Simulation summary

amorphous Al2O3 between Mo(110) electrodes with 6.2 more O per nm², O atom (bonded to 3 Al at 1.74 to 1.92 Å; 3.1 Å from the defect's centre; 3.5 Å into the amorphous Al2O3 from the electrode's outer plane) at interstitial N (1.3 Å outside the electrode's outer plane) in a stack; PBEsol ΔSCF on r2SCAN geometries (remark: atoms' shifts narrowly missed their lab check; one small model of the interface; the stack has a lower, rebuilt form; includes a wider rearrangement of the stack; the oxide's binding energies are probably too high); O 1s core-level binding energy referenced to EF and calibrated against one experimental peak 531.66 eV
amorphous 2:2:1 indium-gallium-zinc oxide, defect-free, quenched sample 4; HSE06 ΔSCF on r2SCAN geometries (remark: such values missed their lab check; a learned potential made the glass); avg. O 1s − In 3d BE separation shift (sample minus In2O3 crystal) 0.09 eV; shift in the mean binding-energy separation (O 1s minus Ga 2p) with respect to crystalline β-Ga2O3 -0.24 eV; avg. O 1s − Zn 2p BE separation shift (sample minus ZnO crystal) -0.32 eV
bare InP(110), Ga atom (in C2H6Ga; bonded to 2 C, and to P of the surface) of reacted GaMe3 (split into C2H6Ga (on P) and CH3 (on In)), coverage 0.68 per nm²; r2SCAN ΔSCF on r2SCAN+rVV10 geometries (remark: not checked against measurements; other products may be lower); chemical shift of the Ga 2p3/2 binding energy referenced to Ga bonded to 3 C in trimethylgallium (TMG) vapor -0.73 eV; initial-state part of the Ga 2p3/2 shift (relative to Ga bonded to 3 C in gaseous GaMe3) 1.44 eV; final-state (screening) part of the Ga 2p3/2 shift (relative to Ga bonded to 3 C in gaseous GaMe3) -2.17 eV
α-cristobalite SiO2(101) with 4.9 single silanols per nm², C atom (in C12H34N4Zr; bonded to 3 H and C; C-C 1.52 Å) of reacted Zr(NEtMe)4 (turned into C12H34N4Zr (with H2 from the slab, on O)), coverage 0.61 per nm²; PBEsol ΔSCF on r2SCAN+rVV10 geometries (remark: not checked against measurements; other products may be lower); core-level C 1s binding-energy shift (relative to C bonded to 3 H and C in gaseous Zr(NEtMe)4) 0.49 eV
bond scission in HCN* yielding CN* + H* on Si-terminated TiSi(210) (axes chosen so that b < c < a); rev-vdW-DF2 (remark: not checked against measurements); surface reaction energy ΔE, each adsorbate in its own cell 0.28 eV
the reaction SiHOH* → SiOH* + H* on Mo(321); RPBE//rev-vdW-DF2 (remark: not checked against measurements); surface reaction energy ΔE, each adsorbate in its own cell -0.38 eV
a-In-Ga-O (In:Ga = 1:2) containing an O_i defect, at a site where it rests at charge 0 as a peroxide ion, with O bonded to Ga at 1.95 Å, In at 2.20 Å, and O bonded to Ga at 2.02 Å, In at 2.17 Å; HISS (remark: a learned potential made the glass; not checked against measurements, and a related check on crystals missed; one site in one model); (0/2-) CTL below the CBM 1.52 eV; (0/2-) CTL above the VBM 2.36 eV
SiH2I/CoSi2(110) with mixed Co/Si termination; optB88-vdW//rev-vdW-DF2 (remark: the same calculation in rev-vdW-DF2 missed its lab check); formation energy referenced to gas-phase SiH4, HI and H2 -1.91 eV
CuAl2 (θ phase) (211) twin boundary with Mn on Al sites, one solute atom per 0.74 nm²; r2SCAN meta-GGA (remark: not checked against measurements); free-surface minus interface segregation energy per solute atom (Rice-Wang, negative = embrittling), with the most stable site on either fracture surface 0.28 eV; change in the Griffith work of interfacial separation due to the solute (most stable site on either fracture surface) 0.06 J m⁻²; segregation energy at the free surface for the solute in its preferred site on either fracture surface, zero at a substitutional site in bulk CuAl2 (negative = segregates) -0.14 eV
otherwise clean GaN(10-10), reaction NH3(g) + CH3* → NH2* + CH4(g) (exchange with a surface group; the molecule's H atom bonds to the surface group's C atom, and the rest of the molecule stays on the surface) at a surface Al atom next to N, a neighbouring N bears H, 1.32 nm² cell; transition-state theory on rev-vdW-DF2//r2SCAN+rVV10 (remark: not checked against measurements); log10 of the rate in s⁻¹ per unoccupied site for gas-phase reactant at 1 Torr crossing the barrier at 700 °C 3.0; log10 of the rate in s⁻¹ per unoccupied site for gas-phase reactant at 1 Torr crossing the barrier at 900 °C 2.8; log10 of the rate in s⁻¹ per unoccupied site for gas-phase reactant at 1 Torr crossing the barrier at 1100 °C 2.7; log₁₀ of the first-order rate constant for reaction from the adsorbed state, in s⁻¹, at 700 °C 6.9; log₁₀ of the first-order rate constant for reaction from the adsorbed state, in s⁻¹, at 900 °C 8.0; log₁₀ of the first-order rate constant for reaction from the adsorbed state, in s⁻¹, at 1100 °C 8.7
gas-phase unimolecular decomposition of the MoO(OH)2 cation to Mo(OH)2 + O⁺; ωB97M-V//ωB97X-D3(BJ) (remark: not checked against measurements); E_diss at 0 K 12.41 eV
diamond cubic Si [Fd-3m], Br on Si's site, charge +1, no free-carrier scattering, 1e20 defects/cm³, 300 K, relaxation-time approximation; HSE06 (partly with r2SCAN force constants) + T-matrix and Boltzmann transport (remark: the same calculation in r2SCAN missed its lab check on dopants that give free carriers; rough, as its electronic state depends on the k-points); upper cutoff frequency for 50% of the cumulative phonon thermal conductivity 1.3 THz; phonon mean free path ℓ at which the normalised accumulated κ is 50% 1400 nm
initially bare AlN(10-10), after adsorbing 9.7 HCl per nm², 0.93 nm² cell; RPBE//r2SCAN+rVV10 (remark: a rebuilt layer, which a real surface needn't reach); surface-modification-induced change in vacuum level relative to the electrostatic potential at the slab center 2.65 eV
Br/NbSi2(10-12) adlayer system with atomic Br on the Si termination, 1.53 nm² cell; RPBE//rev-vdW-DF2 (remark: not checked against measurements; the surface itself rearranges; may be far too high, as forms that rebuild the surface were set aside); adsorbate formation energy averaged over the layer, 10.4 nm⁻², with the chemical potential set by Br2(g) -0.80 eV
phosphorus-doped SnO2 (space group P42/mnm) with 6.25% of the tin substituted (1.7×10²¹ dopant atoms/cm³), periodic array of neutral dopants, at the undoped r2SCAN lattice, no spin-orbit coupling; TASK on r2SCAN geometries (remark: not checked against measurements); shift of the valence band maximum on doping, referenced to the host atomic cores 0.158 eV; valence-band-edge spectral weight after doping 85 %; percentage contribution of phosphorus to the valence band maximum (VBM) 0.0 %; EC(doped) − EC(undoped) with the host cores aligned -0.377 eV; CBM spectral weight 95 %; CBM weight on P 4.1 %
neutral aqueous hydrolysis of Si(OH)2F-H at the Si–H bond, 3 further explicit waters, in pure water, associative path; ωB97M-V/C-PCM//B3LYP-D4 (remark: this method missed its lab check); ΔG of the reactant complex vs. separated reactants (25 °C) 8.8 kJ mol⁻¹; G(TS1) − ΣG(isolated reactants) at 25 °C (Si–O bond formation and 2 H transfers) 75.1 kJ mol⁻¹; Gibbs free energy of the intermediate (adduct) relative to the separated reactants at 25 °C 66.9 kJ mol⁻¹; free energy of the second transition state (Si–H bond breaking and hydrogen transfer) with respect to the isolated reactants at 25 °C 89.0 kJ mol⁻¹; G(product complex) − G(separated reactants) at 25 °C -72.5 kJ mol⁻¹
the reaction Ni(EtCp)2* → Ni(EtCp)* + (EtCp)* on Al/Ni-terminated NiAl(110); RPBE//rev-vdW-DF2 (remark: the saddle is mainly another motion than the bond's breaking); apparent activation barrier, referenced to the gas-phase reactant 1.34 eV
solid Sn(C10H21N2)(hmds) (C10H21N2 has SMILES CC(C)(C)N=CC[N-]C(C)(C)C), molecular crystal, space group P-1, 2 formula units per primitive cell, an ordered model of a disordered crystal; PBE0-D4//rev-vdW-DF2 (remark: the same calculation in rev-vdW-DF2 missed its lab check on differences between like compounds); electronic sublimation energy (no vibrational corrections) 113.5 kJ mol⁻¹; subl. enthalpy (298 K, ΔE_static − 2RT approximation) 108.5 kJ mol⁻¹; dispersion component (D4) of the static energy of sublimation 129.3 kJ mol⁻¹
nitrogen incorporated in place of oxygen in an amorphous oxide of In, Ga and Zn in the atomic ratio 1:1:2, at an O site originally bonded to Ga at 1.83 Å, Zn at 1.95 Å, Zn at 1.97 Å, Zn at 2.05 Å, Fermi level at the conduction band minimum, against ½N2 and ½O2; r2SCAN meta-GGA (remark: a learned potential made the glass; not checked against measurements, and a related check on crystals missed; a single hole may be bound too weakly; one site in one model); E_f (q = 0) 4.78 eV
rutile TiO2 with 2 Y for Ti and 1 O vacancy in 8 formula units, lowest arrangement found, (110) film at +2% biaxial strain, space group Imm2, the ideal rutile cell's axes a ≤ b, single domain at 0 K and fixed strain; GGA-PBEsol (remark: the same calculation in r2SCAN+rVV10 missed its lab check; for one orientation of the dopants; undoped rutile TiO2 comes out much too soft); out-of-plane εr between E = −1 and +1 MV/cm 14.3; through-thickness polarization induced by a 1 MV/cm field (polarity with the weaker response) 1.18 μC/cm2; volumetric energy storage density (ESD) at 1 MV/cm across the film thickness in the stiffer bias polarity 0.58 J/cm³
clean W(110) surface, reaction MoO2(acac)2 → C10H13MoO6* + H* (by C-H scission; MoO2(acac)2 = bis(acetylacetonato)dioxomolybdenum), 1.48 nm² cell; optB88-vdW//r2SCAN+rVV10 (remark: r2SCAN+rVV10 missed its lab check on barriers; other bonds change too; the adsorbed molecule has a nearly broken bond); activation barrier relative to the adsorbed state 0.06 eV
gas-phase dissociation SiMe3(NC4H8)⁺ → SiMe2(NC4H8)⁺ + CH3, ligand: pyrrolidino; ωB97M-V//ωB97X-D3(BJ) (remark: not checked against measurements); E_diss at 0 K 1.86 eV
gaseous RuO2I2, name: diiododioxoruthenium; ωB97M-V//ωB97X-D3(BJ) (remark: not checked against measurements; the double hybrid and the other functionals disagree); vertical IP 9.53 eV
clean Ru(0001) surface, RuO4 adsorbed on a full inhibitor layer of 1,3-dimethylimidazol-2-ylidene (bound by IMe → C5H7N2* + ½ H2; 3.8 per nm²), 1.57 nm² cell; optB88-vdW//r2SCAN+rVV10 (remark: not checked against measurements; the adsorbed precursor is ionized, so this holds only at about one per cell); molecular adsorption energy (negative if bound) -2.10 eV